DFT results

According to r²SCAN+rVV10, the reaction Ru(tmm)(CO)3 → Ru(tmm)(CO)2* + CO* (Ru(tmm)(CO)3 = tricarbonyl(trimethylenemethane)ruthenium) at a full inhibitor layer of 1-hexene (bound by BuCHCH2 → C6H11* + ½ H2; 2.7 per nm²) on pristine Cu(111) (surface cell area 1.48 nm²) (remark: the inhibitors move aside, over an unknown barrier) has a reacting Ru-C distance at the transition state of 2.55 Å, a reacting Ru-Cu distance at the transition state of 2.72 Å and a reacting C-Cu distance at the transition state of 1.86 Å.
At the transition-state theory on ωB97M-V//r²SCAN+rVV10 level, MoF6 adsorbed on aminated m-HfO2(001) slab carrying bridge-bonded NH2 (3.8 nm⁻²) and bridge-bonded OH (3.8 nm⁻²) (surface cell area 1.06 nm²) (remark: not checked against measurements; includes a surface proton's move; the slab has a lower form) shows a Arrhenius activation energy of molecular desorption (250 °C) of 1.39 eV, a log10 of the rate constant of molecular desorption in s⁻¹ (150 °C) of 1.2, a log10 of the rate constant of molecular desorption in s⁻¹ (250 °C) of 4.4, a log10 of the rate constant of molecular desorption in s⁻¹ (350 °C) of 6.5 and a log10 of the rate constant of molecular desorption in s⁻¹ (450 °C) of 8.0.
At the rev-vdW-DF2//r²SCAN+rVV10 level, the reaction [C5H14NSi]* + Hf(NMe2)4 → NMe2* + [C5H14NSi]Hf(NMe2)3* (Hf(NMe2)4 = tetrakis(dimethylamido)hafnium) at a full inhibitor layer of (dimethylamino)trimethylsilane (bound by SiMe3(NMe2) → SiC5H14N* + ½ H2; 2.2 per nm²) on bare Ru(10-10) (0.92 nm² cell) (remark: not checked against measurements; a structure isn't fully relaxed; from a constrained structure, not a true saddle; its electronic state is in doubt; r2SCAN+rVV10's magnetism here may be an artefact) shows a transition-state energy (relative to the separated reactants) of 2.68 eV.
According to transition-state theory on optB88-vdW//r²SCAN+rVV10, the reaction [C5H14NSi]* + HfI4 → I* + [C5H14NSi]HfI3* at a full inhibitor layer of (dimethylamino)trimethylsilane (bound by SiMe3(NMe2) → SiC5H14N* + ½ H2; 2.0 per nm²) on pristine W(110) (surface cell area 1.48 nm², p = 10 Pa) (remark: not checked against measurements; the top may be a constrained point on the way into the layer; with estimated vibrations) has a log10 of the rate constant of the reaction from the adsorbed state in s⁻¹ (250 °C) of -0.3.
At the RPBE//r²SCAN+rVV10 level, the reaction Mo(cht)(CO)3 → C10H7MoO3* + H* (by C-H scission; Mo(cht)(CO)3 = tricarbonyl(cycloheptatriene)molybdenum) on bare Co(0001) (0.84 nm² cell) (remark: r2SCAN+rVV10 missed its lab check on barriers; a higher saddle may lie on the way; a lower path may exist; crowded by its periodic images; other bonds change too) shows an activation barrier (from the adsorbed state) of 1.49 eV and a transition-state energy (relative to the separated reactants) of 1.67 eV.
According to optB88-vdW//r²SCAN+rVV10, the reaction O-H* + Ta(NtBu)(NMe2)3 → O-Ta(NHtBu)(NMe2)3* (Ta(NtBu)(NMe2)3 = (tert-butylimido)tris(dimethylamido)tantalum) at a full inhibitor layer of (dimethylamino)trimethylsilane (bound by SiMe3(NMe2) + H* → SiC3H9* + C2H7N; 2.8 per nm²), less one molecule per cell, on amorphous SiO2 film surface with an areal OH density of 4.1/nm² (surface cell area 1.45 nm²) (remark: not checked against measurements; one patch of a glass that a learned potential made; the slab has a lower form) has a reaction energy (from the separated reactants to the adsorbed products) of -1.53 eV.
According to optB88-vdW//r²SCAN+rVV10, the reaction HfCp(NMe2)3 → Hf(C5H5)(NMe2)2* + NMe2* (HfCp(NMe2)3 = (cyclopentadienyl)tris(dimethylamido)hafnium) on distorted cubic TaN(100), bare (surface cell area 1.54 nm²) (remark: r2SCAN+rVV10 missed its lab check on barriers; a structure isn't fully relaxed; its electronic state is in doubt; the ideal slab's distortion is peculiar to this cell) has a transition-state energy (relative to the separated reactants) of -2.68 eV.
According to transition-state theory on r²SCAN+rVV10, the reaction C8H20NSi* + H2 → SiMe2(nBu)(NMe2) + H* at a full inhibitor layer of butyl(dimethylamino)dimethylsilane (bound by SiMe2(nBu)(NMe2) → SiC8H20N* + ½ H2; 2.0 per nm²) on pristine Mo(110) (surface cell area 1.54 nm², p = 10 Pa) (remark: this method missed its lab check on layers' densities and losses; a barrierless path may exist; a higher saddle may lie on the way; the loss may only thin the layer) has a log10 of the net rate per site in s⁻¹, ignoring competing reactions (150 °C) of -5.0, a log10 of the net rate per site in s⁻¹, ignoring competing reactions (250 °C) of -0.7, a log10 of the net rate per site in s⁻¹, ignoring competing reactions (350 °C) of 1.6 and a log10 of the net rate per site in s⁻¹, ignoring competing reactions (450 °C) of 3.0.
According to transition-state theory on rev-vdW-DF2//r²SCAN+rVV10, MoOCl4 adsorbed on a full inhibitor layer of 3-hexyne (bound by hexyne → C6H9* + ½ H2; 2.8 per nm²), less one molecule per cell, on clean TiN(100) (surface cell area 1.78 nm², p = 10 Pa) (remark: not checked against measurements; its electronic state is in doubt; with estimated vibrations) has a log10 of the equilibrium fractional coverage by the intact molecule, ignoring reactions (400 °C) of 0.0.
At the rev-vdW-DF2//r²SCAN+rVV10 level, MoCl5 adsorbed on a full inhibitor layer of trimethoxy(phenyl)silane (bound by SiPh(OMe)3 + H* → SiC8H11O2* + CH4O; 1.8 per nm²), less one molecule per cell, on amorphous Al2O3 with 7.2 OH per nm² (1.11 nm² cell) (remark: not checked against measurements; one patch of a glass that a learned potential made; the slab has a lower form) shows a molecular adsorption energy (negative if bound) of -1.45 eV.
At the optB88-vdW//r²SCAN+rVV10 level, the reaction MoO2Br* + H2 → MoHOBr(OH)* on amorphous WO3 with 4.1 OH per nm² (a model of tungsten's native oxide), carrying the product of O-H* + MoO2Br2 → O-MoO2Br* + HBr (1.46 nm² cell) (remark: not checked against measurements; one patch of a glass that a learned potential made) shows an activation barrier (from the adsorbed state) of 1.56 eV, a transition-state energy (relative to the separated reactants) of 1.41 eV and a reaction energy (from the separated reactants to the adsorbed products) of 0.32 eV.
According to transition-state theory on rev-vdW-DF2//r²SCAN+rVV10, the reaction N-H* + HfCp(NMe2)3 → N-Hf(C5H5)(NMe2)2* + HNMe2 (HfCp(NMe2)3 = (cyclopentadienyl)tris(dimethylamido)hafnium) on β-Si3N4(0001) with 6.0 Si-H/nm² and 6.0 NH/nm² (surface cell area 1.50 nm², p = 10 Pa) (remark: this method missed its lab check on sticking probabilities) has a Arrhenius activation energy of the reaction from the adsorbed state (250 °C) of 1.69 eV, a log10 of the rate constant of the reaction from the adsorbed state in s⁻¹ (250 °C) of -7.0, a log10 of the reverse rate constant in s⁻¹ (250 °C) of 9.4 and a log10 of the reaction probability per collision (250 °C) of -20.2.
According to transition-state theory on optB88-vdW//r²SCAN+rVV10, the reaction Ru(EtCp)2 → C14H17Ru* + H* (by C-H scission; Ru(EtCp)2 = bis(ethylcyclopentadienyl)ruthenium) at a full inhibitor layer of (dimethylamino)trimethylsilane (bound by SiMe3(NMe2) + H* → SiC3H9* + C2H7N; 2.5 per nm²) on model Ru native oxide: disordered RuO2 overlayer on Ru(0001), 3.8 OH per nm² (surface cell area 1.57 nm², p = 10 Pa) (remark: not checked against measurements; from a constrained structure, not a true saddle; its electronic state is in doubt; one patch of a glass that a learned potential made; with estimated vibrations) has a log10 of the rate constant of the reaction from the adsorbed state in s⁻¹ (250 °C) of -12.8 and a log10 of the forward rate per site in s⁻¹, ignoring the reverse reaction (250 °C) of -18.9.
At the r²SCAN+rVV10 level, the reaction O-H* + MoO2Cl2 → O-MoOCl2(OH)* on hydroxylated rutile SnO2(110), with 4.7 terminal OH and 4.7 bridging OH per nm² (1.29 nm² cell) (remark: not checked against measurements; other bonds change too; sensitive to the slab's thickness; the product is barely a minimum) shows a reaction energy (from the separated reactants to the adsorbed products) of -0.82 eV.
According to transition-state theory on optB88-vdW//r²SCAN+rVV10, the reaction SiMe3(NMe2) → SiMe3* + NMe2* (SiMe3(NMe2) = (dimethylamino)trimethylsilane) on amorphous Ta2O5 film surface with an areal OH density of 4.7/nm² (surface cell area 1.27 nm², p = 10 Pa) (remark: r2SCAN+rVV10 missed its lab check on sticking probabilities; one patch of a glass that a learned potential made; the product can fall back, so it assumes a further step that takes 1 s; the slab has a lower form; with estimated vibrations) has a log10 of the net rate per site in s⁻¹, ignoring competing reactions (150 °C) of 1.0.
At the transition-state theory on optB88-vdW//r²SCAN+rVV10 level, the reaction Ru(EtCp)(C7H8)* + H2 → RuH(C7H8)* + EtCpH on wurtzite CoO(0001) with 5.7 bridging OH per nm² (a model of cobalt's native oxide), carrying the product of Ru(EtCp)2 → C14H17Ru* + H* (by C-H scission, and then H2O leaves to the gas, taking the surface's OH with it) (surface cell area 1.40 nm², p = 10 Pa) (remark: not checked against measurements; other bonds change too; the precursor's own reaction is doubtful; this method nearly closes the oxide's gap) shows a Arrhenius activation energy of desorption of the gaseous product (250 °C) of 0.89 eV and a log10 of the rate constant of desorption of the gaseous product in s⁻¹ (250 °C) of 9.0.
According to transition-state theory on rev-vdW-DF2//r²SCAN+rVV10, the reaction Ru(acac)2(CO)2 → Ru(acac)(CO)2* + acac* (Ru(acac)2(CO)2 = bis(acetylacetonato)dicarbonylruthenium) on hydroxylated (-111) surface of monoclinic ZrO2, with 4.5 bridging OH groups per nm² (surface cell area 1.33 nm², p = 10 Pa) (remark: this method missed its lab check on sticking probabilities; a higher saddle may lie on the way; crowded by its periodic images; includes a rearrangement of the surface; the adsorbed molecule has a nearly broken bond) has a Arrhenius activation energy of the reaction from the adsorbed state (250 °C) of 1.35 eV, a log10 of the rate constant of the reaction from the adsorbed state in s⁻¹ (250 °C) of 1.0 and a log10 of the forward rate per site in s⁻¹, ignoring the reverse reaction (250 °C) of -1.3.
At the optB88-vdW//r²SCAN+rVV10 level, a full inhibitor layer of butanethiol (bound by BuSH → C4H9S* + ½ H2) on pristine Rh(111) (0.99 nm² supercell, coverage of 7.0 molecules/nm²) (remark: r2SCAN+rVV10 missed its lab check on layers' densities and losses; its electronic state is in doubt) shows a mean reaction energy per molecule of -1.72 eV.
According to transition-state theory on ωB97M-V//r²SCAN+rVV10, Mo(CO)6 adsorbed on Si0.5Ge0.5(100) carrying OH on the Si and H on the Ge of each dimer, alternately on either side of the row (surface cell area 1.22 nm², p = 10 Pa) (remark: not checked against measurements; one random arrangement of the alloy) has a log10 of the equilibrium fractional coverage by the intact molecule, ignoring reactions (250 °C) of -7.3.
At the HSE06-D3(BJ)//r²SCAN+rVV10 level, the reaction Si-H* + NiCp2 → Si-Ni(C5H5)* + CpH (NiCp2 = bis(cyclopentadienyl)nickel) on Si(100)-(2×1), with one H on each dimer atom (1.18 nm² cell) (remark: not checked against measurements) shows a reaction energy (from the separated reactants to the adsorbed products) of 0.33 eV and a reaction energy (from the separated reactants to the separated products) of 0.30 eV.